{"formula": "migration of the H atom deeper into Mo at its (110) surface", "case": "starting at the energetically preferred surface site and ending at the preferred site in the first 2.15 Å below the surface, 1.8 H atoms/nm²", "xc": "r²SCAN+rVV10 on rescaled rev-vdW-DF2 geometries", "overall barrier (without zero-point energy) [eV]": 1.53}